DFT results

## protolysis reaction IrF6(g) + (CH3)2NNH2(g) → Ir(CH3N(CH3)NH)F5(g) + HF(g)
ωB97M-V//ωB97X-D3(BJ) results
Eckart-barrier tunnelling coefficient for the highest transition state on the quartet path at 100 °C: 1
Eckart-barrier tunnelling coefficient for the highest transition state on the quartet path at 200 °C: 1
Eckart-barrier tunnelling coefficient for the highest transition state on the quartet path at 300 °C: 1
Eckart-barrier tunnelling coefficient for the highest transition state on the quartet path at 400 °C: 1

## α-quartz SiO2(0001) with 9.7 geminal silanols per nm², after 9.7 exchanges per nm² of OH for Cl, one impact of a neutral 50 eV Ar atom, incident along the normal, on a line that passes 1.93 Å from Cl 0.7 Å above the top and 0.54 Å from O 1.4 Å below the top, slab at 0 K
r2SCAN molecular dynamics results
remark: the slab is thin for this impact; one trajectory, not a mean
maximum depth d_max of Ar below the topmost host atom (negative above it): 3.75 Å

## amorphous In-Ga oxide (In:Ga = 1:2), O atom (bonded to 3 In at 2.05 to 2.15 Å), defect-free, quenched sample 8
DFT-r2SCAN results
remark: such values missed their lab check; a learned potential made the glass
¹⁷O quadrupole coupling constant (C_Q): 5.94 MHz
electric field gradient asymmetry parameter: 0.24

## zinc blende ZnSe (F-43m), zinc–selenium divacancy (V_Zn–V_Se), charge -2, atom: Se with 3 Zn at 2.38 to 2.39 Å, 2.3 Å from the defect
r2SCAN ΔSCF results
remark: such values missed their lab check, which had only other elements
change in selenium 3d binding energy from its perfect-crystal value: -1.34 eV
initial-state Se 3d binding-energy shift with respect to the pristine crystal: -1.37 eV
final-state term of the Se 3d CLS (referenced to the defect-free bulk): 0.03 eV

## diamond cubic Si (Fd-3m), Pt on Si's site next to interstitial Na, charge 0, spin 1/2, about C1 symmetry, nucleus: Na with 9 Si at 2.51 to 2.83 Å and 1 Pt at 2.67 Å, part of the defect, 2.67 Å from the atom with the most spin
DD-PBE0 on HSE06 geometries results
remark: the ground state is unsure; the isotropic part lacks core polarization
²³Na Fermi contact term: -0.25 MHz
b(²³Na) [A∥ = a + 2b]: 0.45 MHz

## 4H-SiC (P6_3mc), titanium–silicon complex (Ti_Si–Si_C), 4H polytype, charge +3, spin 1/2, on the quasi-cubic site of C and the quasi-cubic site of Si, about Cs symmetry, nucleus: Si with 3 C at 1.87 to 1.91 Å, 2.65 Å from the atom with the most spin, mean of 2 alike
DFT-HSE06 results
remark: the ground state is unsure; the isotropic part lacks core polarization
²⁹Si isotropic hyperfine coupling constant: -38.6 MHz
²⁹Si anisotropic hyperfine parameter b (with A∥ = a + 2b): -13.5 MHz

## H abstraction from H2O* to give OH* and H* on Mo(321) bearing 1.2 PhEt per nm², 1.67 nm² cell, PhEt: ethylbenzene
r2SCAN+rVV10//rev-vdW-DF2 results
remark: the same calculation in rev-vdW-DF2 missed its lab check on clean surfaces' barriers; the clean surface's cell may differ in width
transition-state destabilization relative to the clean surface, both energies referenced to the gas (positive = less stable): 0.09 eV

## amorphous In-Ga-Zn-O (In:Ga:Zn = 10:1:1), O atom (bonded to 3 In and 1 Ga; 2.92 Å from the defect) at an O vacancy with one H 3.1 Å away (charge -1; as H on metal; the missing O was bonded to 4 In; the metals nearest to the vacant site are In at 1.7 Å, In at 1.9 Å, In at 2.2 Å, In at 3.1 Å and In at 3.7 Å)
HSE06 on r2SCAN geometries results
remark: such values missed their lab check; a learned potential made the glass; it may ionize in a larger cell; metals trap two of the electrons, and in HSE06 such forms are almost never as stable as charge +1
¹⁷O quadrupole coupling constant (C_Q): 2.89 MHz

## a-In-Zn-O (cation ratio In:Zn = 2:1), Zn atom (bonded to 5 O; 3.06 Å from the defect) at interstitial H (charge -1; as a hydroxyl; nearest metals Zn at 2.5 Å, In at 2.5 Å, Zn at 2.5 Å, In at 2.9 Å and Zn at 3.1 Å)
DFT-r2SCAN results
remark: such values missed their lab check; a learned potential made the glass; it may ionize in a larger cell; metals trap two of the electrons, and in HSE06 such forms are almost never as stable as charge +1
⁶⁷Zn NMR quadrupolar coupling parameter C_Q: -17.0 MHz
electric field gradient asymmetry parameter: 0.76

## ScAl7N8 (scandium aluminum nitride) (Cm), sodium substituting for aluminum (Na_Al), an ordered alloy, on the 2a site with 4 N neighbours at a mean 1.91 Å
DD-RSH-CAM results
remark: this charge state isn't settled
d_min(Na–N), q = +1: 2.23 Å
Na dopant offset from the lattice site at q = +1: 0.09 Å
d_min(Na–N), q = 0: 2.21 Å
Na dopant offset from the lattice site at q = 0: 0.08 Å

## amorphous InGaZnO4 with 6.9 OH per nm², band of the antisymmetric deformation of SiH3 bonded to O (one mode per cell) at the reacting site before the step O-H* + O-SiH3* → (O)2SiH2* + H2 (earlier: SiH3(NiPr2) binds at O-H and loses NiPr2 as HNiPr2), 1.2 nm² cell
r2SCAN+rVV10 results
remark: not checked against measurements; one small patch, and a learned potential made the glass
IR intensity per cell with the field normal to the surface: 1.8 km/mol

## an extra C atom in amorphous W36Si14N50, in one cell, at the most stable site, with nearby atoms Si 1.82, W 2.19, W 2.20, W 2.31, W 2.45, W 2.71 Å away, without zero-point energy
PBEsol on rescaled r2SCAN geometries results
remark: not checked against measurements; the glass itself settled at a site, which makes this unsure; a cell of the glass isn't fully settled; a learned potential made the glass
heat of solution per atom at the most favorable site, relative to diamond: 0.32 eV